Task: estimate the PBE0-D3(BJ)//ωB97X-D3(BJ) result for the gas-phase ligand exchange TiCl4 + Al(CH3)3 → Ti(CH3)Cl3 + Al(CH3)2Cl (remark: not checked against measurements).
Answer: Δ$_r$H(298 K) -16.6 kJ/mol

Task: estimate the RPBE//r²SCAN+rVV10 result for the reaction SiHCl* → SiCl* + H* (decomposition of an adsorbed fragment; the group's H moves to a surface Ge atom that is bonded to its site) bridging neighbouring atoms of two dimers in one row (Ge and Ge) on otherwise bare Si(001)-2×1 with a single-atomic-layer Ge termination (surface supercell of 2.36 nm²) (remark: not checked against measurements; the initial surface has a lower form).
Answer: reaction energy to the product, at the best site found -0.38 eV

Task: estimate the optB88-vdW//r²SCAN+rVV10 result for the reaction C4H10O3P* + H2 → BuPO3H2 + H* at a full inhibitor layer of butylphosphonic acid (bound by BuPO3H2 + OH* → PC4H10O3* + H2O; 4.5 per nm²) on hydroxylated monoclinic ZrO$_2$($\bar{1}$11) with 4.5 bridging OH nm⁻² (supercell area of 1.33 nm²) (remark: r2SCAN+rVV10 missed its lab check on layers' densities and losses; other bonds change too; the reference surface relaxed to a lower form).
Answer: ΔE, separated reactants → adsorbed products 2.65 eV, ΔE$_r$ for non-interacting reactants going to non-interacting products 3.48 eV and E$_{des}$ of the gaseous product 0.83 eV

Task: estimate the r²SCAN-D4//ωB97X-D3(BJ) result for the polar dissociation of an isolated Fe(CO)$_4$ molecule to Fe(CO)$_3$⁻ and CO⁺ by electron impact (remark: not checked against measurements; a ground state's spin is unsure).
Answer: thermodynamic threshold energy at 0 K 13.59 eV

Task: estimate the r²SCAN+rVV10 result for an m-HfO$_2$ (001) slab in vacuum (P21/c, 4 cation layers) (double-sided H$_2$O adsorption, 2 per side per 26 Å² cell) (remark: not checked against measurements).
Answer: energy with respect to the bulk monoclinic (P21/c) phase and isolated H$_2$O at 0 K -15.2 meV per cation

Q: What does PBEsol on rescaled r²SCAN geometries give for a free-standing 1.1 nm thick (100) film of cobalt monosilicide (CoSi) (P2$_1$3) (20-atomic-layer slab, both sides Co/Si-terminated and cleaved 0.87 Å above the next Co/Si plane, top side covered by an ordered F overlayer (5.2 atoms nm⁻²), at 300 K, current parallel to the less conductive in-plane <100> axis) (remark: not checked against measurements; functionals differ widely on its moments)?
A: The ballistic electrical conductance per unit transverse length is 3.09 G₀/nm, the ballistic conductance per unit cross-sectional area is 0.218 ×10¹⁵ S/m², the ballistic conductance per area normalized to the bulk value is 2.89, the σ/σ$_{bulk}$ (same constant τ) is 2.05 and the ballistic conductance normalized to the clean-film value in the same crystallographic direction is 0.648.

Task: estimate the B2GP-PLYP-D3(BJ)//ωB97X-D3(BJ) result for the gas-phase dissociative ionization e⁻ + SnMe3(SiMe3) → SnMe2(SiMe3)⁺ + CH3 + 2 e⁻ (remark: not checked against measurements).
Answer: thermodynamic threshold energy at 0 K 8.76 eV

Task: estimate the ωB97X-D3(BJ) result for gaseous TaF5(PH3) (name: pentafluoro(phosphine)tantalum).
Answer: net Hirshfeld charge on the Ta atom 0.84 e, lowest Hirshfeld partial charge on any F atom -0.24 e, most positive fluorine Hirshfeld atomic charge -0.20 e and phosphine Hirshfeld charge 0.31 e

Q: What does r2SCAN give for a Ge-for-Hf substitution (Ge$_{\mathrm{Hf}}$) in HZO (HfZrO$_4$) (Pc) (polar orthorhombic phase, Hf and Zr in alternate (001) planes, charge 0, atom: Hf with 7 O at 2.01 to 2.30 Å, 3.7 Å from the defect)?
A: The ground-state Bader charge of Hf is 2.66 e and the defect-induced change in the Bader charge on hafnium is -0.01 e.

Q: What does r2SCAN give for F trapped at a vacancy of Cu in copper dialuminide (CuAl$_2$) (I4/mcm) (F uptake from HF with H$_2$ evolution, at a site bordered by 2 Al, counting the cost of creating the vacancy by moving one Cu to its elemental phase) (remark: not checked against measurements; a site further from the vacancy may bind it more)?
A: The heat of solution without zero-point correction is 0.89 eV and the E$_{sol}$ (with ZPE) is 0.83 eV.

Task: estimate the rev-vdW-DF2 result for the reaction SiCl3CH3* → SiCl2CH3* + Cl* on Si-terminated C49-TiSi2(021) (axes a < c < b).
Answer: d(Si–Cl) at the transition state for the bond being cleaved 2.33 Å, ν‡ (magnitude of the imaginary frequency, fixed slab) 73 cm-1, net Bader charge on the adsorbate in the activated complex -0.34 e and ΔZPE‡ (forward) -0.02 eV

Q: What does r2SCAN give for an In atom (neighbours O at 2.06, 2.09, 2.15, 2.17 and 2.19 Å; nearest metal Zn at 2.98 Å; 2.52 Å from the defect) at interstitial H (charge +1; as a hydroxyl; nearest metals In at 2.5 Å, In at 2.7 Å, In at 2.7 Å, Zn at 2.8 Å and Zn at 3.0 Å) in a-InGaZnO (In:Ga:Zn = 5:1:6) (remark: such values missed their lab check, which had only other elements; a learned potential made the glass)?
A: The ¹¹⁵In nuclear quadrupole coupling constant (C_Q) is 279 MHz and the quadrupole asymmetry parameter η is 0.28.

Task: estimate the DD-PBE0 result for one F atom replacing one O atom in amorphous In-Ga oxide (In:Ga atomic ratio 1:2) (threefold O site in the pristine host, with Ga at 1.84 Å and In at 2.11 and 2.19 Å) (remark: a learned potential made the glass; not checked against measurements; one site in one model).
Answer: energy of the oxygen vacancy filling reaction with half a molecule of F$_2$ (defect charge 0 unfilled and +1 filled, Fermi level at the conduction band minimum, negative if favoured) -3.52 eV and energy of the oxygen vacancy filling reaction with half a molecule of F$_2$ (defect charge +2 unfilled and +1 filled, Fermi level at the conduction band minimum, negative if favoured) -5.81 eV

Q: What does RPBE on rescaled r²SCAN geometries give for a free-standing 1.75 nm thick (0001) film of molybdenum phosphide (MoP) (P$\bar{6}$m2) (11 atomic layers, symmetric Mo termination)?
A: The g(E$_F$), electronic density of states per atom at the Fermi level is 0.548 states/(eV atom).

Task: estimate the LAK on r²SCAN geometries result for an O atom (bonded to 3 In and 1 Ga at 1.92 to 2.25 Å) in indium gallium oxide (amorphous, 2 In per 1 Ga) (melt-quench model no. 2, without defects) (remark: such values missed their lab check; a learned potential made the glass).
Answer: C_Q (e²qQ/h) of ¹⁷O -2.91 MHz

Q: What does harmonic transition-state theory on r²SCAN+rVV10//rev-vdW-DF2 give for the formation of 2 OH* from H$_2$O* and O* on the Mo(110) facet (remark: the same calculation in rev-vdW-DF2 missed its lab check on barriers)?
A: The log10(k$_{rev}$/s⁻¹) at 300 °C, per site at unit coverages is 8.4.

Q: What does DD-r²SCAN + one-dimensional multiphonon theory with HSE06 coupling give for a defect pair of H in an interstitial position and a substitutional Pd impurity (H$_{\mathrm{i}}$–Pd$_{\mathrm{Si}}$) in diamond cubic silicon (Fd$\bar{3}$m) (N↑ − N↓ equivalent to 1 μB at q = 0 and 0 μB at q = -1) (remark: the spin is unsure; one vibration describes it poorly; such values missed their lab check badly, and real capture can be far faster)?
A: The electron-capture cross section of the 0 charge state at 300 K, direct multiphonon process is 2.1e-17 cm².

Q: What does r2SCAN give for Ir divacancy in iridium (Ir) (Fm$\bar{3}$m) (remark: not checked against measurements)?
A: The E$_{bind}$ for 2 × Ir vacancy (energy released on pairing) is 0.01 eV.

Task: estimate the PBEsol on HSE06 geometries result for a defect pair of a Zn vacancy defect and a F-for-O substitution (Vac$_{\mathrm{Zn}}$–F$_{\mathrm{O}}$) in zincite (zinc(II) oxide) (charge +1, spin 1, about Cs symmetry, nucleus: O with 4 Zn at 1.95 to 1.98 Å, 3.03 Å from the atom with the most spin, mean of 2 alike).
Answer: isotropic ¹⁷O hyperfine constant A$_{iso}$ -0.29 MHz, A$_{dip}$(¹⁷O) (A∥ = A$_{iso}$ + 2A_dip) -2.83 MHz, ¹⁷O NQCC -0.54 MHz and Voronoi atomic spin population ρ 0.039 electrons

Task: estimate the collision-limit rate theory on PW6B95-D3(BJ)//ωB97X-D3(BJ) result for the vapor-phase conversion of YCl$_3$ and Al(CH$_3$)$_3$ into Y(CH$_3$)Cl$_2$ and Al(CH$_3$)$_2$Cl by exchange of ligands (remark: not checked against measurements; no saddle was found, and the real rate may be far lower; the pair may be trapped as a complex).
Answer: log10 of the upper-bound bimolecular rate constant in cm³/(molecule·s) at 100 °C (high-pressure limit) -17.0, log10 of the upper-bound bimolecular rate constant in cm³/(molecule·s) at 200 °C (high-pressure limit) -15.0, log10 of the upper-bound bimolecular rate constant in cm³/(molecule·s) at 300 °C (high-pressure limit) -13.7 and log10 of the upper-bound bimolecular rate constant in cm³/(molecule·s) at 400 °C (high-pressure limit) -12.8

Q: What does B3LYP-D4/C-PCM give for the fifth intermediate in the aqueous cleavage of the Si-N bond of SiF3-NHSiH3 (a cluster model of silicon nitride) by water (helped by H2PO4⁻) (3 further explicit waters, etchant at 1 mol/L, associative path; at this point: adduct)?
A: The Si–N(leaving group) distance is 1.948 Å, the Si-O bond length (entering group) is 1.646 Å and the ∠(new ligand–central atom–leaving group) is 88 °.

Q: What does r²SCAN + T-matrix and Boltzmann transport give for a substitutional Ru impurity (Ru$_{\mathrm{Ge}}$) in alpha-germanium (charge q = 0, n$_{def}$ = 1×10²⁰ cm⁻³) (remark: this method missed its lab check)?
A: The average inverse phonon lifetime due to defects at 0.5 THz is 0.0086 ns⁻¹, the average inverse phonon lifetime due to defects at 1 THz is 0.16 ns⁻¹, the average inverse phonon lifetime due to defects at 1.5 THz is 1.2 ns⁻¹, the average inverse phonon lifetime due to defects at 2 THz is 18 ns⁻¹, the average inverse phonon lifetime due to defects at 3 THz is 41 ns⁻¹ and the average inverse phonon lifetime due to defects at 4 THz is 9.0 ns⁻¹.

Task: estimate the r²SCAN molecular dynamics result for one impact of a neutral 14 eV Ar atom on (0001) facet of a graphite crystal (polar angle of incidence 60°, impact parameters of 1.42 Å and 1.17 Å with respect to two first-layer C atoms, surface temperature 0 K, depth counted downward from the top host atom) (remark: one trajectory, not a mean).
Answer: E$_{kin}$,proj(t = 45.6 fs) 10.15 eV, E$_{kin}$,proj(t = 51.2 fs) 9.62 eV, E$_{kin}$,proj(t = 70.3 fs) 9.54 eV, E$_{kin}$,proj(t = 89.4 fs) 9.66 eV, E$_{kin}$,proj(t = 117.9 fs) 9.67 eV and E$_{kin}$,proj(t = 137 fs) 9.67 eV

Task: estimate the rev-vdW-DF2 result for the SiBr$_2$Cl adsorbate on a Sc/Si-terminated ScSi(010) slab (bulk axes c < a < b) (remark: this method missed its lab check; the program warned about an electronic state; some starts fell apart, so it may be short-lived).
Answer: energy of formation from HCl(g), SiH$_4$(g), HBr(g) and H$_2$(g) -4.92 eV

Task: estimate the HSE06 on r²SCAN+rVV10 geometries result for Ca,Nb-codoped polar orthorhombic Hf$_{0.5}$Zr$_{0.5}$O$_2$ (Pca2₁) with 6.25% Ca and 12.5% Nb on the cation sites (zero stress, single Hf$_{13}$Zr$_{13}$Nb$_4$Ca$_2$O$_{64}$ SQS cell, homogeneous polarization switching with polar and spacer layers interchanged) (remark: not checked against measurements).
Answer: ferroelectric switching barrier 46.1 meV per formula unit

Q: What does PBEsol give for a Cu-for-Al substitution (Cu$_{\mathrm{Al}}$) in Al$_3$Ru$_2$ (I4/mmm) (Al site with multiplicity 2 and Wyckoff letter a) (remark: not checked against measurements)?
A: The ΔE$_f$ relative to the most stable Cu site (Ru-rich limit set by E$_f$ = 0 for a native defect) is 0.47 eV, the ΔE$_f$ relative to the most stable Cu site (Al-rich limit set by E$_f$ = 0 for a native defect) is 2.43 eV and the formation energy above that of the most favorable Cu site, for chemical potentials at the middle of their allowed range is 0.61 eV.

Q: What does transition-state theory on r²SCAN+rVV10 give for one Kr atom in organosilicate glass (SiCOH) with CH2 as a quarter of its bridges (modelled as Si32C16O48H32) (at one cell's bottleneck, in a ring of 10 Si, 3 C and 7 O atoms, centred 1.6 Å from the nearest atom of the undisturbed glass, closest contact Kr to H 2.42 Å) (remark: not checked against measurements; the glass is a bond-switching model; uncertain by an order of magnitude or more; a real film may be far more permeable)?
A: The log₁₀[P/(mol m⁻¹ s⁻¹ Pa⁻¹)] (that cell, dilute gas, 200 °C) is -30.2 and the log₁₀[P/(mol m⁻¹ s⁻¹ Pa⁻¹)] (that cell, dilute gas, 400 °C) is -25.5.

Q: What does HSE06 give for a Cr-for-Si substitution (Cr$_{\mathrm{Si}}$) in 4H-silicon carbide (4H polytype, charge -1, spin 3/2, on the quasi-cubic site of Si, about Cs symmetry, nucleus: Cr with 4 C at 2.00 to 2.03 Å, part of the defect and with the most spin) (remark: transition-metal guests' couplings missed their lab check; the orbital term is left out, and may be large)?
A: The Fermi contact hyperfine coupling of ⁵³Cr is 16.3 MHz and the axial part (A∥ − A$_{iso}$)/2 of the ⁵³Cr hyperfine tensor is -4.74 MHz.

Task: estimate the harmonic transition-state theory on rev-vdW-DF2 result for the reaction cyclo[CH2CH2CH2CH2CH2CH]* → cyclo[CH2CH2CH2CH2CHCH]* + H* on Si-terminated TiSi(210) (axes b < c < a) (remark: this method missed its lab check on barriers).
Answer: 200 °C forward rate constant, log10(k/s⁻¹) 6.3, 300 °C forward rate constant, log10(k/s⁻¹) 7.6, 400 °C forward rate constant, log10(k/s⁻¹) 8.6 and log10(k$_{rev}$/s⁻¹) at 300 °C, per site at unit coverages 8.0

Q: What does r2SCAN give for H at an interstitial site in low-density amorphous InGaZnO$_4$, ρ = 4.75 g cm⁻³ (site-averaged, O coordination: 1 In + 2 Ga + 1 Zn) (remark: a learned potential made the glass; not checked against measurements)?
A: The energy relative to the average O site, charge +1 is 0.42 eV.

Task: estimate the ωB97M-V/SMD//B3LYP-D4 result for the aqueous cleavage of the Si-H bond of Si(OSiH3)2(SiH3)-H (a cluster model of silicon's native oxide) by F⁻ (with 3 extra explicit water molecules and 1 M etchant, via an associative route) (remark: this method missed its lab check; the change with temperature is unreliable).
Answer: activation free energy at 80 °C (largest rise from the reactants or any earlier minimum) 83.2 kJ/mol and log₁₀(k$_{TST}$/s⁻¹) per bond (80 °C, [etchant] = 1 M) 0.6

Q: What does r2SCAN give for NaTl-type lithium aluminide (r²SCAN geometry)?
A: The product of bulk resistivity and electron mean free path, ρ₀λ, for constant mean free path is 42.2 ×10⁻¹⁶ Ω m².